[r2SCAN] Al2V (space group P6/mmm): basal-plane ρλ = 12.18 10⁻¹⁶ Ω m², ρλ product along [001] = 10.16 10⁻¹⁶ Ω m²